Simulation summary

1. monoclinic CdHg2Mg3Te6 (Pm): SevenNet-l3i5 (machine-learned potential) ΔE_f -0.57 eV per atom
2. beta-NiZn (Pm-3m): PET-OMat-S (machine-learned potential) ΔE_f -0.24 eV per atom
3. CoAl (R-3m): PBE ΔE_f -0.24 eV per atom; vs measured: CoAl (CsCl type, Pm-3m): formation enthalpy -26.4 kcal/mol
4. hexagonal MoNbS2Se2 (P-6m2): rev-vdW-DF2 (remark: doubtful: it includes the strain energy of another functional's geometry) ΔE_f -0.89 eV per atom
5. monoclinic HfS7SeSn3 (Pm): optB88-vdW ΔE_f -0.76 eV per atom
6. tetragonal Al2In (I4/mmm): r²SCAN+rVV10 (remark: doubtful: it includes the strain energy of another functional's geometry) ΔE_f 0.15 eV per atom
7. monoclinic AgCdIrSn (P21): PBE ΔE_f -0.01 eV per atom
8. orthorhombic MoSb2 (Pnnm): TPSS (remark: doubtful: it includes the strain energy of another functional's geometry) ΔE_f 0.20 eV per atom
9. trigonal O3ScY (P3m1): rSCAN (remark: doubtful: it includes the strain energy of another functional's geometry) ΔE_f -3.81 eV per atom
10. orthorhombic ReS8Sn2W (Pmm2): PET-OMat-S (machine-learned potential) (remark: doubtful: the cells may differ in a second way, such as a distortion that only some of them made, so their differences needn't come from the stated change) ΔE_f -0.23 eV per atom
11. ReS3SeW, sheet: PBE ΔE_f -0.51 eV per atom
12. orthorhombic Al4TiW (Amm2): PBEsol ΔE_f -0.21 eV per atom